Calculated properties

tetragonal LuCu<sub>4</sub>Al<sub>8</sub> in I4/mmm was studied in r²SCAN, where its electrons per atom (filled shells, Lu 5d) equals 2.6, its band centre from the Fermi level (filled shells, Lu 5d) equals -2.95 eV, its electrons per atom (filled shells, Lu 4f) equals 14, its band centre from the Fermi level (filled shells, Lu 4f) equals -5.32 eV, its electrons per atom (filled shells, Cu 3d) equals 9.7 and its band centre from the Fermi level (filled shells, Cu 3d) equals -4.47 eV.
LaPt9In2 in R-3m was studied in r²SCAN, where its electrons per atom (filled shells, In 5s) equals 1.3, its band centre from the Fermi level (filled shells, In 5s) equals -4.82 eV, its electrons per atom (filled shells, In 5p) equals 1.8 and its band centre from the Fermi level (filled shells, In 5p) equals -4.36 eV.
w-boron nitride was studied in r²SCAN, where its electrons per atom (filled shells, B 2p) equals 1.3, its band centre from the valence band top (filled shells, B 2p) equals -5.18 eV, its electrons per atom (filled shells, N 2p) equals 4.1 and its band centre from the valence band top (filled shells, N 2p) equals -5.10 eV.
Within r2SCAN+rVV10, C13H9N2O3ReS in P-1 is found to have an electrons per atom (filled shells, C 2p) of 2.5, a band centre from the valence band top (filled shells, C 2p) of -5.79 eV, an electrons per atom (filled shells, O 2p) of 4.5, a band centre from the valence band top (filled shells, O 2p) of -6.31 eV, an electrons per atom (filled shells, S 3p) of 4.7 and a band centre from the valence band top (filled shells, S 3p) of -1.83 eV.
trigonal Ca<sub>6</sub>Sn<sub>2</sub>O in P-3m1 was studied in r²SCAN, where its electrons per atom (filled shells, Sn 5s) equals 1.7, its band centre from the valence band top (filled shells, Sn 5s) equals -7.12 eV, its electrons per atom (filled shells, Sn 5p) equals 4.5, its band centre from the valence band top (filled shells, Sn 5p) equals -1.70 eV, its electrons per atom (filled shells, O 2p) equals 5.4 and its band centre from the valence band top (filled shells, O 2p) equals -5.07 eV.
Within r²SCAN, orthorhombic WN (tungsten mononitride) in Pnma is found to have an electrons per atom (filled shells, W 5d) of 4.3, a band centre from the Fermi level (filled shells, W 5d) of -4.24 eV, an electrons per atom (filled shells, N 2p) of 4.1 and a band centre from the Fermi level (filled shells, N 2p) of -6.45 eV.
orthorhombic Ga<sub>4</sub>SnO<sub>7</sub> in Pmn2<sub>1</sub> was studied in r²SCAN, where its electrons per atom (filled shells, Ga 4s) equals 0.5, its band centre from the valence band top (filled shells, Ga 4s) equals -6.22 eV, its electrons per atom (filled shells, Ga 4p) equals 0.8, its band centre from the valence band top (filled shells, Ga 4p) equals -3.90 eV, its electrons per atom (filled shells, Sn 5s) equals 1.6 and its band centre from the valence band top (filled shells, Sn 5s) equals -3.43 eV.
Sc5NiZn4 in P4/mmm was studied in r²SCAN, where its electrons per atom (filled shells, Sc 3d) equals 2.1, its band centre from the Fermi level (filled shells, Sc 3d) equals -1.68 eV, its electrons per atom (filled shells, Ni 3d) equals 8.9, its band centre from the Fermi level (filled shells, Ni 3d) equals -2.05 eV, its electrons per atom (filled shells, Zn 3d) equals 9.9 and its band centre from the Fermi level (filled shells, Zn 3d) equals -7.26 eV.
KGdPdO3 in C2/m was studied in r²SCAN, where its electrons per atom (filled shells, Pd 4d) equals 8.5, its band centre from the valence band top (filled shells, Pd 4d) equals -2.46 eV, its electrons per atom (filled shells, O 2p) equals 5.0 and its band centre from the valence band top (filled shells, O 2p) equals -2.94 eV.
orthorhombic Sr<sub>6</sub>Si<sub>2</sub>Bi in Immm was studied in r²SCAN, where its electrons per atom (filled shells, Si 3p) equals 4.0, its band centre from the Fermi level (filled shells, Si 3p) equals -1.57 eV, its electrons per atom (filled shells, Bi 6s) equals 1.9, its band centre from the Fermi level (filled shells, Bi 6s) equals -10.60 eV, its electrons per atom (filled shells, Bi 6p) equals 4.9 and its band centre from the Fermi level (filled shells, Bi 6p) equals -2.09 eV.
Within r2SCAN+rVV10, tetragonal In<sub>2</sub>SnSe<sub>4</sub> in P-42m is found to have an electrons per atom (filled shells, Se 4p) of 4.5 and a band centre from the valence band top (filled shells, Se 4p) of -3.16 eV.
Within r²SCAN, tetragonal ZrTiCuAu in P4mm is found to have an electrons per atom (filled shells, Au 5d) of 9.6 and a band centre from the Fermi level (filled shells, Au 5d) of -5.35 eV.